{"formula": "ReO3-type scandium fluoride", "xc": "r2SCAN", "Fröhlich coupling constant α for electrons": 7.17, "hole Fröhlich coupling constant": 10.7, "mean LO phonon frequency ω_LO [meV]": 67}